First-principles data

DFT (PBE) predicts that a (010)-oriented surface of arsenopyrite FeAsS (slab thickness = 8.4 Å) (remark: doubtful) has a work function of 4.73 eV.

DFT (PBEsol) gives the (110) surface of ZrTiSi4 (F222) (6.4 Å film) a work function of 4.04 eV.

r2SCAN meta-GGA predicts that the (100) surface of TaW2Mo2 (C2/m) (6.5 Å film) has a work function of 4.31 eV.

DFT (PBEsol) gives a (100)-oriented surface of TiIrO₄ (Cmmm) (slab thickness = 9.6 Å) a work function of 5.90 eV.

PBE+D3(BJ) gives a (101̄0)-oriented surface of Li₅Al₄ (P3̄m1) (slab thickness = 15.4 Å) a work function of 3.39 eV.

DFT (PBE) gives the (010) surface of ZrSiC2 (Pmc21) (12.5 Å film) a work function of 3.34 eV.

rev-vdW-DF2 gives the (100) surface of NbPSe (Immm) (8.6 Å film) a work function of 5.04 eV.

DFT-LDA gives a (101̄0)-oriented surface of Hf₂CN (P3̄m1) (slab thickness = 8.2 Å) a work function of 3.64 eV.

DFT (PBE) predicts that a (100)-oriented surface of ordered IrGe₀.₅Si₀.₅ (P2₁) (slab thickness = 4.8 Å) has a work function of 4.68 eV.

BLYP predicts that the (100) surface of PdNi2 (Immm) (4.0 Å film) has a work function of 3.94 eV.

DFT (PBEsol) predicts that a (100)-oriented surface of BaAl₄ (I4/mmm) (slab thickness = 11.3 Å) has a work function of 3.53 eV.

DFT (PBEsol) gives a (101̄0)-oriented surface of YPtGa (P6̄2m) (slab thickness = 12.6 Å) a work function of 3.40 eV.

revPBE gives a (101̄0)-oriented surface of La₂Pd₄CdPb (P3̄m1) (slab thickness = 12.1 Å) a work function of 3.07 eV.

DFT-LDA predicts that the (0001) surface of Co2Ni (P-3m1) (6.0 Å film) has a work function of 5.51 eV.

r2SCAN meta-GGA predicts that a (001)-oriented surface of MoCo₂B₄ (Immm) (slab thickness = 6.2 Å) has a work function of 5.11 eV.

When the (001) surface of Cu (Fm-3m) is measured, the work function is 4.6 eV (single crystal, (001) face). PBEsol+D3(BJ) gives a (001)-oriented surface of face-centered cubic Cu (slab thickness = 9.1 Å) a work function of 4.28 eV.

DFT-LDA predicts that a (010)-oriented surface of PtNiGeSi (Pmc2₁) (slab thickness = 18.0 Å) has a work function of 5.01 eV.

DFT (PBEsol) predicts that a (112̄0)-oriented surface of RuRh (R3̄m) (slab thickness = 8.0 Å) has a work function of 4.47 eV.

DFT (PBEsol) gives a (001)-oriented surface of rock salt LaSe (slab thickness = 12.2 Å) a work function of 2.58 eV.

DFT (PBE) gives a (001)-oriented surface of Hf₂TaC₃ (I4/mmm) (slab thickness = 6.8 Å) a work function of 3.52 eV.

DFT (PBEsol) predicts that a (001) film of Co (about 10 Å thick, with Cu for the outermost Co) has a work function of 4.72 eV.

DFT (PBEsol) gives the (100) surface of ZrCuSiAs (P4/nmm) (3.6 Å film) a work function of 4.76 eV.

rev-vdW-DF2 gives a two-dimensional crystal of Ti₂CTe₂ (I4/mmm) (1L nanosheet) a work function of 4.71 eV.

DFT (PBEsol) predicts that a (001)-oriented surface of BaSi (Cmcm) (slab thickness = 6.1 Å) has a work function of 2.68 eV.